Calculated properties

crystal	symmetry	case	theory	remark	result
Ga	-	(0001) film, about 12 Å thick, with In for the outermost Ga	DFT (PBEsol)	doubtful	density of states within about 0.2 eV of the Fermi energy 0.562 states/eV per atom
TaNbC	P3m1	(11-20) surface, 4.7 Å film	DFT (PBE)	-	density of states within about 0.2 eV of the Fermi energy 0.842 states/eV per atom
(10-11) hexagonal GeSb2Te4 surface	R-3m	7.5 Å thick film	DFT (PBE)	doubtful	density of states within about 0.2 eV of the Fermi energy 0.639 states/eV per atom
MnGaGe	P4/nmm	(100) surface, 7.9 Å film	DFT (r2SCAN)	-	density of states within about 0.2 eV of the Fermi energy 0.468 states/eV per atom; spin polarization P close to the Fermi level -14.05 %; largest local magnetic moment (spin contribution) 3.452 μB
Mo	-	(111)-oriented slab, around 8 angstroms thick, outermost molybdenum swapped out for tungsten	AM05	-	density of states within about 0.2 eV of the Fermi energy 0.658 states/eV per atom
HfZrSi2	P21/m	(010) surface, 7.6 Å film	RPBE	doubtful	density of states within about 0.2 eV of the Fermi energy 0.438 states/eV per atom
(100) Nb2V2CN3 surface	Imm2	5.7 Å thick film	DFT (PBEsol)	-	density of states within about 0.2 eV of the Fermi energy 0.722 states/eV per atom
(100) CoPtGeSi surface	Pmn2_1	3.5 Å thick film	DFT (r2SCAN)	-	density of states within about 0.2 eV of the Fermi energy 0.563 states/eV per atom
(110) Ag surface	-	7.1 Å thick film	revPBE+D3(BJ)	doubtful	density of states within about 0.2 eV of the Fermi energy 0.254 states/eV per atom
(110) HfPdAl surface	F-43m	8.7 Å thick film	DFT (LDA)	-	density of states within about 0.2 eV of the Fermi energy 1.071 states/eV per atom
NbSSe	P-3m1	2D sheet, 1-layer slab	DFT (PBE)	-	density of states within about 0.2 eV of the Fermi energy 0.905 states/eV per atom
(101) LaRu2P2 surface	I4/mmm	11.3 Å thick film	DFT (PBEsol)	-	density of states within about 0.2 eV of the Fermi energy 0.704 states/eV per atom
(001) bcc Fe surface	-	9.9 Å thick film	DFT (PBE)	doubtful	density of states within about 0.2 eV of the Fermi energy 1.065 states/eV per atom
(101) Pt2Si surface	I4/mmm	9.8 Å thick film	WC	-	density of states within about 0.2 eV of the Fermi energy 0.279 states/eV per atom
(110) RuCoSi2 surface	P4/mmm	6.1 Å thick film	optB88-vdW	-	density of states within about 0.2 eV of the Fermi energy 0.407 states/eV per atom
TiN	-	(110)-oriented slab, film thickness ~8 Å	WC	-	density of states within about 0.2 eV of the Fermi energy 0.493 states/eV per atom
VO2	-	(100)-oriented slab, around 9 angstroms thick, outermost oxygen swapped out for selenium	PBEsol+U	-	density of states within about 0.2 eV of the Fermi energy 0.204 states/eV per atom; spin polarization P close to the Fermi level 79.43 %; largest local magnetic moment (spin contribution) 1.498 μB
WMoB4	R3m	(11-20) surface, 4.5 Å film	DFT (PBEsol)	-	density of states within about 0.2 eV of the Fermi energy 0.255 states/eV per atom
NbC	F-43m	(110) surface, 6.8 Å film	revPBE	-	density of states within about 0.2 eV of the Fermi energy 0.315 states/eV per atom
(100) tetragonal SnP surface	-	7.6 Å thick film	PW91	-	density of states within about 0.2 eV of the Fermi energy 0.406 states/eV per atom
WMo3	Cmmm	-	DFT (r2SCAN)	-	density of states within about 0.2 eV of the Fermi energy 0.540 states/eV per atom; mean Fermi velocity ⟨vF⟩ 7.716 10⁵ m/s
(100) HfZrTi4N6 surface	C2/m	4.6 Å thick film	DFT (r2SCAN)	-	density of states within about 0.2 eV of the Fermi energy 0.460 states/eV per atom
WMoSi4	Cmmm	(100) surface, 4.5 Å film	DFT (PBEsol)	-	density of states within about 0.2 eV of the Fermi energy 0.719 states/eV per atom
(10-10) LiC6 surface	P6/mmm	3.7 Å thick film	DFT (PBE)	-	density of states within about 0.2 eV of the Fermi energy 0.184 states/eV per atom
NbFeZn2	P4/mmm	-	DFT (PBEsol)	-	density of states within about 0.2 eV of the Fermi energy 0.518 states/eV per atom; mean Fermi velocity ⟨vF⟩ 4.448 10⁵ m/s; spin polarization P close to the Fermi level -19.02 %; largest local magnetic moment (spin contribution) 2.527 μB
(110) LiLu2Pt surface	Fm-3m	7.2 Å thick film	DFT (PBEsol)	-	density of states within about 0.2 eV of the Fermi energy 0.868 states/eV per atom
(111) Cu surface	-	12.4 Å thick film	DFT (PBE)	-	density of states within about 0.2 eV of the Fermi energy 0.310 states/eV per atom
RhCo2	-	(001)-oriented slab, approx. thickness: 12 Å, orientation: {110} (parent cubic basis), substitution: Ru for outermost Co	WC	-	density of states within about 0.2 eV of the Fermi energy 1.478 states/eV per atom; spin polarization P close to the Fermi level -10.50 %; largest local magnetic moment (spin contribution) 1.719 μB
Ni2GeSi	-	(100)-oriented slab, film thickness ~9 Å	DFT (LDA)	-	density of states within about 0.2 eV of the Fermi energy 0.359 states/eV per atom
TiNb3Ru6Al2	P-3m1	(10-10) surface, 7.5 Å film	DFT (PBEsol)	-	density of states within about 0.2 eV of the Fermi energy 0.692 states/eV per atom
TiCoSi	Pnma	(010) surface, 7.3 Å film	DFT (LDA)	-	density of states within about 0.2 eV of the Fermi energy 0.955 states/eV per atom
PdNiGe2	-	(100) film, about 9 Å thick (on the ordered crystal's own axes), with Co for the outermost Ni	DFT (r2SCAN)	-	density of states within about 0.2 eV of the Fermi energy 0.494 states/eV per atom